Calculated properties

When Nb₁₂AlSi₅C₆ [P6̄2m, No. 189] is calculated with vdW-DF-C09 (remark: doubtful: it includes the strain energy of another functional's geometry), the formation energy referenced to the P63/mmc phases of Nb₂AlC and Nb₂SiC is 6.884 meV/atom.